First-principles data

Sc2Na13As3 in P-3m1, #164
functional: r2SCAN
volume: 34.2 Å³ per atom

Zr2AsSe in P4/mmm, #123
functional: r2SCAN
volume: 20.4 Å³ per atom